First-principles data

We ran r2SCAN+rVV10 on PaN(111) (Fm-3m) on Sn(101) (I4_1/amd) and found that its ideal work of separation is 2.69 J/m^2, its shortest interatomic distance across the interface is 3.24 angstrom and its work function difference (PaN minus Sn) is -0.58 eV.

When Rh(001) on Ti-ended PbTiO3(100) (tetragonal perovskite structure) is calculated with r2SCAN+rVV10 with HSE06 band edges, the E_c − E_F at the interface is 1.18 eV.

We ran dielectric-dependent PBE0 on Hf0.5Ti0.5O1.71N0.19/GaN (remark: a learned potential made the glass) and found that its computed gate dielectric bandgap is 4.306 eV.

We ran a dielectric-dependent hybrid + spin-orbit coupling on La0.5Bi0.5AlO3/La0.5Y0.5AlO3 on La0.5Y0.5AlO3(001) (remark: this method failed a lab check: barrier for electrons) and found that its CBO (La0.5Y0.5AlO3 relative to La0.5Bi0.5AlO3) is 2.457 eV.

We ran r2SCAN+rVV10 on I4/mmm In(110) on C2/c CaAl4O7(11-1) and found that its shortest interatomic distance across the interface is 2.23 angstrom.

When I-42m Ag2ZnSnS4(001) on P-4m2 Si3Ge(110) [diamond structure (100)] is calculated with r2SCAN+rVV10 with HSE06 band edges, the VBO (Ag2ZnSnS4 relative to Si3Ge) is -1.01 eV and the CBO (Ag2ZnSnS4 relative to Si3Ge) is -0.51 eV.

When the PtAl2–AlGaAs2(001) interface is calculated with r2SCAN with HSE06 band edges (remark: this method failed its lab check), the E_c − E_F at the interface is 1.20 eV and the E_F − E_v at the interface is 0.54 eV.

When Lu/HfO2 is calculated with DFT-r2SCAN (remark: a learned potential made the glass; this method failed a lab check: effective work function on HfO₂), the effective work function (EWF) is 3.355 eV.